Relaxed structures from a DFT study of the etch step *TiCl + *O + HF(g) + H2O(g) → *TiCl-F + *O-H + H2O(g) (HF splitting its H-F bond over TiCl and O, with H2O as the proton's relay) on chlorinated rutile TiO2(110), with 2.6 terminal Cl and 2.6 bridging Cl per nm²

They can include metastable forms and reference structures, such as a clean host or a free molecule. Learned potentials proposed many of the starting structures, and made any amorphous part.

A slab (Cl6FH15O76Ti36), relaxed in r2SCAN+rVV10 with the first 54 atoms held:
134
Lattice="10.9719 0 0 3.3121 10.4601 0 0 0 27.5" pbc="T T F"
H 0.694 0.504 6
H 3.074 2.247 6
H 5.455 3.991 6
H 7.835 5.734 6
H 10.216 7.477 6
H 12.597 9.221 6
H 6.2 1.511 6.433
O 2.484 1.582 6.391
O 4.865 3.325 6.391
H 8.581 3.255 6.433
H 10.962 4.998 6.433
O 7.245 5.068 6.391
H 2.371 6.741 6.433
O 9.626 6.812 6.391
H 4.751 8.485 6.433
O 12.007 8.555 6.391
H 7.132 10.228 6.433
O 3.415 10.299 6.391
O 6.676 0.872 7.001
O 9.057 2.615 7.001
O 11.438 4.358 7.001
O 2.846 6.102 7.001
O 5.227 7.845 7.001
O 7.608 9.588 7.001
Ti 0 0 8.27
Ti 5.486 0 8.27
O 9.032 0.152 8.27
O 4.321 1.591 8.27
Ti 2.381 1.743 8.27
Ti 7.867 1.743 8.27
O 11.413 1.895 8.27
O 6.701 3.335 8.27
Ti 4.761 3.487 8.27
Ti 10.247 3.487 8.27
O 2.821 3.639 8.27
O 9.082 5.078 8.27
Ti 1.656 5.23 8.27
Ti 7.142 5.23 8.27
O 5.202 5.382 8.27
O 11.463 6.821 8.27
Ti 4.037 6.973 8.27
Ti 9.523 6.973 8.27
O 7.583 7.125 8.27
O 2.871 8.565 8.27
Ti 6.417 8.717 8.27
Ti 11.903 8.717 8.27
O 9.963 8.869 8.27
O 5.252 10.308 8.27
O 6.676 0.872 9.538
O 9.057 2.615 9.538
O 11.438 4.358 9.538
O 2.846 6.102 9.538
O 5.227 7.845 9.538
O 7.608 9.588 9.538
O 2.424 1.741 10.28
O 4.786 3.467 10.298
O 7.165 5.215 10.277
O 9.544 6.966 10.291
O 11.902 8.697 10.278
O 3.337 10.449 10.264
Ti 1.267 0.892 11.431
Ti 13.052 9.536 11.449
O 8.619 0.714 11.527
Ti 6.687 0.873 11.525
O 11 2.448 11.52
Ti 9.089 2.605 11.546
O 2.422 4.201 11.52
Ti 5.945 4.337 11.487
O 9.511 4.482 11.549
O 4.805 5.952 11.523
Ti 8.385 6.112 11.477
O 11.897 6.236 11.541
O 7.179 7.693 11.527
O 3.31 7.988 11.527
O 9.561 9.442 11.547
Ti 7.63 9.561 11.501
O 5.694 9.729 11.537
O 4.766 1.006 11.565
O 7.137 2.745 11.556
Ti 11.462 4.35 11.58
Ti 2.856 6.081 11.561
Ti 5.222 7.833 11.572
Ti 3.604 2.618 11.687
Ti 10.736 7.828 11.69
O 10.972 0.006 12.751
O 2.385 1.724 12.817
O 4.783 3.496 12.843
O 7.161 5.216 12.796
O 9.527 6.962 12.825
O 11.94 8.722 12.812
O 11.49 4.337 13.494
O 2.86 6.076 13.492
O 5.232 7.83 13.534
O 7.638 9.561 13.514
O 6.708 0.865 13.595
O 9.073 2.58 13.562
Ti 3.339 10.45 14.51
Ti 7.162 5.2 14.643
Ti 7.926 1.761 14.707
O 7.586 7.124 14.747
Ti 6.455 8.648 14.678
O 5.238 10.257 14.729
O 9.071 0.151 14.841
O 4.349 1.579 14.813
O 11.425 1.854 14.812
O 6.735 3.316 14.816
Ti 10.412 3.571 14.832
O 9.11 5.059 14.75
O 5.242 5.378 14.781
Ti 3.948 6.85 14.805
O 11.478 6.833 14.813
O 2.913 8.581 14.797
O 9.986 8.87 14.818
Ti 8.823 10.372 14.764
Ti 2.397 1.68 14.913
Ti 4.761 3.459 14.936
O 2.841 3.579 14.852
Ti 9.58 6.929 14.903
Ti 1.695 5.211 14.959
Ti 11.98 8.71 15.009
O 11.462 4.367 16.029
O 2.873 6.087 16.017
O 7.569 9.588 16.048
Cl 6.613 0.813 16.627
Cl 9.129 2.596 16.632
Cl 5.245 7.879 16.624
F 9.401 6.912 16.695
H 7.142 10.133 16.734
O 7.289 5.266 16.753
Cl 2.341 1.417 17.18
Cl 4.797 3.649 17.211
H 7.861 5.913 17.193
Cl 12.049 8.671 17.223
H 6.536 4.983 17.302

A slab (Cl6FH15O76Ti36), relaxed in r2SCAN+rVV10 with the first 54 atoms held:
134
Lattice="10.9719 0 0 3.3121 10.4601 0 0 0 27.5" pbc="T T F"
H 0.694 0.504 6
H 3.074 2.247 6
H 5.455 3.991 6
H 7.835 5.734 6
H 10.216 7.477 6
H 12.597 9.221 6
H 6.2 1.511 6.433
O 2.484 1.582 6.391
O 4.865 3.325 6.391
H 8.581 3.255 6.433
H 10.962 4.998 6.433
O 7.245 5.068 6.391
H 2.371 6.741 6.433
O 9.626 6.812 6.391
H 4.751 8.485 6.433
O 12.007 8.555 6.391
H 7.132 10.228 6.433
O 3.415 10.299 6.391
O 6.676 0.872 7.001
O 9.057 2.615 7.001
O 11.438 4.358 7.001
O 2.846 6.102 7.001
O 5.227 7.845 7.001
O 7.608 9.588 7.001
Ti 0 0 8.27
Ti 5.486 0 8.27
O 9.032 0.152 8.27
O 4.321 1.591 8.27
Ti 2.381 1.743 8.27
Ti 7.867 1.743 8.27
O 11.413 1.895 8.27
O 6.701 3.335 8.27
Ti 4.761 3.487 8.27
Ti 10.247 3.487 8.27
O 2.821 3.639 8.27
O 9.082 5.078 8.27
Ti 1.656 5.23 8.27
Ti 7.142 5.23 8.27
O 5.202 5.382 8.27
O 11.463 6.821 8.27
Ti 4.037 6.973 8.27
Ti 9.523 6.973 8.27
O 7.583 7.125 8.27
O 2.871 8.565 8.27
Ti 6.417 8.717 8.27
Ti 11.903 8.717 8.27
O 9.963 8.869 8.27
O 5.252 10.308 8.27
O 6.676 0.872 9.538
O 9.057 2.615 9.538
O 11.438 4.358 9.538
O 2.846 6.102 9.538
O 5.227 7.845 9.538
O 7.608 9.588 9.538
O 2.425 1.746 10.292
O 4.778 3.466 10.302
O 7.159 5.212 10.273
O 9.548 6.968 10.284
O 11.91 8.702 10.284
O 3.335 10.452 10.273
Ti 1.271 0.899 11.446
Ti 8.36 6.099 11.401
O 8.629 0.716 11.528
O 10.999 2.451 11.526
Ti 9.084 2.595 11.546
O 2.42 4.201 11.532
Ti 5.909 4.302 11.494
O 9.507 4.493 11.546
O 4.801 5.944 11.528
Ti 2.866 6.073 11.545
O 11.893 6.241 11.535
O 7.188 7.688 11.529
O 3.306 7.988 11.532
O 9.562 9.436 11.543
Ti 7.624 9.565 11.518
Ti 13.09 9.552 11.47
O 5.69 9.729 11.537
Ti 6.679 0.865 11.576
O 4.766 1.01 11.567
O 7.137 2.75 11.554
Ti 11.449 4.359 11.588
Ti 5.23 7.835 11.636
Ti 10.791 7.87 11.629
Ti 3.576 2.6 11.713
O 0.003 0 12.769
O 2.379 1.719 12.829
O 7.169 5.225 12.783
O 9.534 6.97 12.821
O 11.932 8.721 12.811
O 4.791 3.491 12.853
O 11.475 4.348 13.497
O 2.853 6.083 13.49
O 5.236 7.834 13.537
O 7.621 9.579 13.504
O 6.714 0.864 13.583
O 9.068 2.581 13.563
Ti 3.324 10.449 14.536
Ti 7.167 5.218 14.585
Ti 7.894 1.742 14.681
Ti 9.568 6.974 14.667
O 11.408 1.858 14.819
O 6.744 3.336 14.842
Ti 10.4 3.578 14.841
O 9.1 5.072 14.781
O 5.248 5.387 14.79
O 11.461 6.832 14.839
Ti 3.941 6.875 14.774
O 7.593 7.11 14.787
O 2.905 8.583 14.821
Ti 6.493 8.74 14.762
O 5.218 10.267 14.806
O 9.069 0.15 14.877
O 4.337 1.591 14.865
O 2.852 3.59 14.865
O 9.991 8.847 14.87
Ti 8.709 10.387 14.915
Ti 2.369 1.708 15.029
Ti 4.771 3.484 14.96
Ti 1.696 5.221 14.966
Ti 11.943 8.71 15.066
O 11.468 4.363 16.031
O 2.877 6.095 16.006
O 7.582 9.549 15.995
Cl 6.653 0.826 16.66
Cl 9.11 2.652 16.652
Cl 5.231 7.836 16.684
F 9.384 6.783 16.825
O 7.246 5.494 16.888
H 6.544 6.17 17.037
H 8.612 6.21 17.006
Cl 2.245 1.579 17.234
Cl 4.859 3.644 17.237
H 6.921 4.685 17.329
Cl 12.054 8.645 17.272

A slab (Cl6FH13O75Ti36), relaxed in r2SCAN+rVV10 with the first 54 atoms held:
131
Lattice="10.9719 0 0 3.3121 10.4601 0 0 0 27.5" pbc="T T F"
H 0.694 0.504 6
H 3.074 2.247 6
H 5.455 3.991 6
H 7.835 5.734 6
H 10.216 7.477 6
H 12.597 9.221 6
H 6.2 1.511 6.433
O 2.484 1.582 6.391
O 4.865 3.325 6.391
H 8.581 3.255 6.433
H 10.962 4.998 6.433
O 7.245 5.068 6.391
H 2.371 6.741 6.433
O 9.626 6.812 6.391
H 4.751 8.485 6.433
O 12.007 8.555 6.391
H 7.132 10.228 6.433
O 3.415 10.299 6.391
O 6.676 0.872 7.001
O 9.057 2.615 7.001
O 11.438 4.358 7.001
O 2.846 6.102 7.001
O 5.227 7.845 7.001
O 7.608 9.588 7.001
Ti 0 0 8.27
Ti 5.486 0 8.27
O 9.032 0.152 8.27
O 4.321 1.591 8.27
Ti 2.381 1.743 8.27
Ti 7.867 1.743 8.27
O 11.413 1.895 8.27
O 6.701 3.335 8.27
Ti 4.761 3.487 8.27
Ti 10.247 3.487 8.27
O 2.821 3.639 8.27
O 9.082 5.078 8.27
Ti 1.656 5.23 8.27
Ti 7.142 5.23 8.27
O 5.202 5.382 8.27
O 11.463 6.821 8.27
Ti 4.037 6.973 8.27
Ti 9.523 6.973 8.27
O 7.583 7.125 8.27
O 2.871 8.565 8.27
Ti 6.417 8.717 8.27
Ti 11.903 8.717 8.27
O 9.963 8.869 8.27
O 5.252 10.308 8.27
O 6.676 0.872 9.538
O 9.057 2.615 9.538
O 11.438 4.358 9.538
O 2.846 6.102 9.538
O 5.227 7.845 9.538
O 7.608 9.588 9.538
O 2.422 1.74 10.288
O 4.771 3.455 10.288
O 7.165 5.214 10.266
O 9.562 6.979 10.285
O 11.903 8.698 10.285
O 3.336 10.449 10.267
Ti 1.263 0.89 11.431
Ti 5.915 4.314 11.445
Ti 8.408 6.129 11.435
Ti 13.052 9.534 11.446
O 8.618 0.715 11.532
Ti 6.691 0.868 11.526
O 10.998 2.45 11.524
O 7.135 2.746 11.55
O 2.419 4.2 11.53
O 9.508 4.485 11.539
O 4.807 5.95 11.516
O 11.898 6.237 11.549
O 7.181 7.691 11.517
O 3.314 7.988 11.534
Ti 7.625 9.567 11.506
O 5.695 9.727 11.543
O 4.763 1.003 11.575
Ti 9.085 2.612 11.55
Ti 11.464 4.347 11.586
Ti 2.85 6.087 11.568
Ti 5.229 7.824 11.573
O 9.562 9.443 11.557
Ti 3.595 2.612 11.725
Ti 10.735 7.829 11.732
O 10.973 0.009 12.758
O 2.378 1.722 12.832
O 4.796 3.503 12.828
O 7.163 5.221 12.759
O 9.514 6.949 12.822
O 11.946 8.727 12.824
O 11.47 4.342 13.502
O 2.866 6.076 13.496
O 5.248 7.822 13.538
O 7.634 9.539 13.526
O 6.706 0.873 13.601
O 9.072 2.589 13.565
Ti 0.022 -0.001 14.517
Ti 7.161 5.222 14.519
Ti 7.928 1.761 14.712
Ti 6.419 8.686 14.7
O 5.241 10.254 14.75
O 9.074 0.158 14.845
O 4.353 1.586 14.823
O 11.423 1.858 14.829
O 6.755 3.34 14.831
O 9.069 5.05 14.824
O 5.259 5.388 14.797
O 11.471 6.832 14.819
Ti 3.948 6.856 14.818
O 7.573 7.09 14.822
O 2.918 8.583 14.798
O 9.982 8.865 14.825
Ti 8.826 10.366 14.768
Ti 2.424 1.715 14.939
O 2.853 3.587 14.869
Ti 10.417 3.557 14.854
Ti 4.797 3.479 15.015
Ti 1.683 5.228 14.959
Ti 9.542 6.92 14.993
Ti 11.975 8.695 15.015
O 11.467 4.367 16.037
O 2.872 6.09 16.02
O 7.577 9.589 16.056
Cl 6.617 0.809 16.627
Cl 9.106 2.62 16.649
Cl 5.25 7.862 16.635
F 9.482 6.933 16.748
H 7.184 10.106 16.78
Cl 2.35 1.444 17.193
Cl 4.881 3.668 17.221
Cl 12.064 8.682 17.224
